Computed values

| Formula | Method | Remark | Result |
|---|---|---|---|
| one adsorbed tantalum atom at a step with a triangular microfacet (B type) on the (0001) surface of ruthenium | transition-state theory on r²SCAN+rVV10 with PBEsol's prefactor | this method missed its lab check on barriers; the program warned about an electronic state; the slab's magnetism may be an artefact | terrace hopping rate per path at 25 °C 2400 s⁻¹; terrace hopping rate per path at 100 °C 150000 s⁻¹; terrace hopping rate per path at 250 °C 1.7e+07 s⁻¹; terrace hopping rate per path at 400 °C 2.3e+08 s⁻¹ |
| stepped Ni(100) surface with a single Mg adatom at a close-packed step | transition-state theory on r²SCAN+rVV10 with RPBE's prefactor | this method missed its lab check on barriers | terrace hopping rate per path at 25 °C 8e+06 s⁻¹; terrace hopping rate per path at 100 °C 1.1e+08 s⁻¹; terrace hopping rate per path at 250 °C 2.3e+09 s⁻¹; terrace hopping rate per path at 400 °C 1.3e+10 s⁻¹ |
| a single Fe adatom at an A step (with a square microfacet) of Re(0001) | transition-state theory on r²SCAN+rVV10 | this method missed its lab check on barriers | terrace hopping rate per path at 25 °C 1.9e+08 s⁻¹; terrace hopping rate per path at 100 °C 1.3e+09 s⁻¹; terrace hopping rate per path at 250 °C 1.2e+10 s⁻¹; terrace hopping rate per path at 400 °C 4e+10 s⁻¹ |
| a single Bi adatom at an A step (with a square microfacet) of Au(111) | transition-state theory on PBEsol with r²SCAN+rVV10's prefactor | the same calculation in r2SCAN+rVV10 missed its lab check on barriers | terrace hopping rate per path at 25 °C 6.9e+09 s⁻¹; terrace hopping rate per path at 100 °C 2.1e+10 s⁻¹; terrace hopping rate per path at 250 °C 7.3e+10 s⁻¹ |
| single Bi adatom at a close-packed step of fcc Co(100) | transition-state theory on RPBE | the same calculation in r2SCAN+rVV10 missed its lab check on barriers | terrace hopping rate per path at 25 °C 25000 s⁻¹; terrace hopping rate per path at 100 °C 890000 s⁻¹; terrace hopping rate per path at 250 °C 5.3e+07 s⁻¹; terrace hopping rate per path at 400 °C 5.2e+08 s⁻¹ |
| stepped Nb(110) surface with a single Sn adatom at a close-packed step | transition-state theory on r²SCAN+rVV10 with PBEsol's prefactor | this method missed its lab check on barriers; the program warned about an electronic state; the slab's magnetism may be an artefact | terrace hopping rate per path at 25 °C 1.9e+08 s⁻¹; terrace hopping rate per path at 100 °C 1.2e+09 s⁻¹; terrace hopping rate per path at 250 °C 8.9e+09 s⁻¹; terrace hopping rate per path at 400 °C 2.7e+10 s⁻¹ |
| one adsorbed tin atom at a step with a triangular microfacet (B type) on the (111) surface of rhodium | transition-state theory on RPBE with PBEsol's prefactor | the same calculation in r2SCAN+rVV10 missed its lab check on barriers | terrace hopping rate per path at 25 °C 1.7e+10 s⁻¹; terrace hopping rate per path at 100 °C 4.3e+10 s⁻¹ |
| one adsorbed nickel atom at a step with a triangular microfacet (B type) on the (111) surface of platinum | transition-state theory on RPBE with PBEsol's prefactor | the same calculation in r2SCAN+rVV10 missed its lab check on barriers | terrace hopping rate per path at 25 °C 2.8e+08 s⁻¹; terrace hopping rate per path at 100 °C 1.8e+09 s⁻¹; terrace hopping rate per path at 250 °C 1.5e+10 s⁻¹; terrace hopping rate per path at 400 °C 4.9e+10 s⁻¹ |
| a single Zn adatom at a close-packed step of Ag(100) | transition-state theory on r²SCAN+rVV10 | this method missed its lab check on barriers | terrace hopping rate per path at 25 °C 690000 s⁻¹; terrace hopping rate per path at 100 °C 1.6e+07 s⁻¹; terrace hopping rate per path at 250 °C 5.8e+08 s⁻¹; terrace hopping rate per path at 400 °C 4.3e+09 s⁻¹ |
| a single Ag adatom at a B step (with a triangular microfacet) of Os(0001) | transition-state theory on PBEsol with r²SCAN+rVV10's prefactor | the same calculation in r2SCAN+rVV10 missed its lab check on barriers | terrace hopping rate per path at 25 °C 2.8e+10 s⁻¹; terrace hopping rate per path at 100 °C 5.9e+10 s⁻¹ |
| a single Au adatom at a B step (with a triangular microfacet) of Al(111) | transition-state theory on r²SCAN+rVV10 | this method missed its lab check on barriers; only a scale, as the barrier is under 3 kT | terrace hopping rate per path at 250 °C 1.3e+11 s⁻¹; terrace hopping rate per path at 400 °C 2.3e+11 s⁻¹ |
| single Ag adatom at an A step (with a square microfacet) of Zn(0001) | transition-state theory on PBEsol with r²SCAN+rVV10's prefactor | the same calculation in r2SCAN+rVV10 missed its lab check on barriers; only a scale, as the barrier is under 3 kT | terrace hopping rate per path at 25 °C 1.2e+12 s⁻¹; terrace hopping rate per path at 100 °C 1.2e+12 s⁻¹; terrace hopping rate per path at 250 °C 1.2e+12 s⁻¹; terrace hopping rate per path at 400 °C 1.3e+12 s⁻¹ |
| single Fe adatom at an A step (with a square microfacet) of Hf(0001) | transition-state theory on PBEsol | the same calculation in r2SCAN+rVV10 missed its lab check on barriers; a lower route may have been missed; functionals disagree on its spin | terrace hopping rate per path at 25 °C 5.3e+06 s⁻¹; terrace hopping rate per path at 100 °C 9.2e+07 s⁻¹; terrace hopping rate per path at 250 °C 2.4e+09 s⁻¹; terrace hopping rate per path at 400 °C 1.4e+10 s⁻¹ |
| a single Bi adatom at an A step (with a square microfacet) of Ir(111) | transition-state theory on PBEsol with r²SCAN+rVV10's prefactor | the same calculation in r2SCAN+rVV10 missed its lab check on barriers | terrace hopping rate per path at 25 °C 5.3e+07 s⁻¹; terrace hopping rate per path at 100 °C 4.2e+08 s⁻¹; terrace hopping rate per path at 250 °C 4.4e+09 s⁻¹; terrace hopping rate per path at 400 °C 1.6e+10 s⁻¹ |
| a single Au adatom at a close-packed step of Ta(110) | transition-state theory on r²SCAN+rVV10 with PBEsol's prefactor | this method missed its lab check on barriers; the program warned about an electronic state; the slab's magnetism may be an artefact | terrace hopping rate per path at 25 °C 44000 s⁻¹; terrace hopping rate per path at 100 °C 1.3e+06 s⁻¹; terrace hopping rate per path at 250 °C 5.9e+07 s⁻¹; terrace hopping rate per path at 400 °C 5e+08 s⁻¹ |
| stepped Cu(100) surface with a single Fe adatom at a close-packed step | transition-state theory on r²SCAN+rVV10 | this method missed its lab check on barriers | terrace hopping rate per path at 25 °C 2200 s⁻¹; terrace hopping rate per path at 100 °C 160000 s⁻¹; terrace hopping rate per path at 250 °C 2.1e+07 s⁻¹; terrace hopping rate per path at 400 °C 3.1e+08 s⁻¹ |